First-principles data

r2SCAN+SOC predicts that holes in Sr2GeS4 (P21/m) has a S at carrier concentration 1e+18 cm⁻³ and T = 600 K of 646 uV/K, a S at carrier concentration 1e+19 cm⁻³ and T = 600 K of 448 uV/K, a S at carrier concentration 1e+20 cm⁻³ and T = 600 K of 254 uV/K and a S at carrier concentration 1e+21 cm⁻³ and T = 600 K of 84 uV/K.
r2SCAN+rVV10 gives Mo3WTe2Se6 (P-6m2, no. 187) (evaluated at temperature T = 600 K) a frequency ω at which the normalized cumulative κ_L reaches 50% of 65 cm⁻¹ and a frequency ω at which the normalized cumulative κ_L reaches 90% of 117 cm⁻¹.